First-principles data

- RhCu in I41/amd: DFT (LDA) N(E) within ~0.2 eV of E_F 1.379 states/eV per atom, mean magnitude of the group velocity on the Fermi surface 2.209 10⁵ m/s